Computed values

Within hybrid DFT (HSE06), the (112̄0) AgYS₂ surface in #156 (10.0 Å thick) is found to have a computed band gap of 3.16 eV. the (100) Pd₂LuSi surface in #62 (7.1 Å thick) was studied in hybrid DFT (HSE06), where its computed band gap equals 0.00 eV. Within HSE03, Cu₂Ag₃Au₂ in #65 is found to have a computed band gap of 0.00 eV. Within hybrid DFT (HSE06), a (101̄0) slab of CuHf₆Te₂ (thickness ≈ 13 Å, indices referred to the ordered cell, Zr substituted for the outermost Hf) is found to have a computed band gap of 0.00 eV. Within DFT (PBEsol), AlInAsSb in #160 is found to have a computed band gap of 0.00 eV. CuRh₅ in #12 was studied in DFT (r2SCAN), where its computed band gap equals 0.00 eV. the (101) Al₈Si surface in #139 (14.4 Å thick) was studied in hybrid DFT (HSE06), where its computed band gap equals 0.00 eV. Within DFT (r2SCAN), Zn₁₂SiGe₅O₂₄ in #1 is found to have a computed band gap of 2.83 eV. the (100) SnCdK₂S₄ surface in #5 (17.7 Å thick) was studied in HISS, where its computed band gap equals 3.37 eV. As measured, bulk SnCdK2S4 (monoclinic) has a band gap of 2.2 eV. Within r2SCAN+D3(BJ), the (001) surface of VMo11 in Immm (19.8 Å film) is found to have a computed band gap of 0.00 eV. The (100) surface of Sc2Pt2In in P4/mbm (11.3 Å film) was studied in hybrid DFT (HSE06), where its computed band gap equals 0.00 eV. the (010) Sn₂CuAs₃ surface in #9 (6.2 Å thick) was studied in DFT (r2SCAN), where its computed band gap equals 0.00 eV.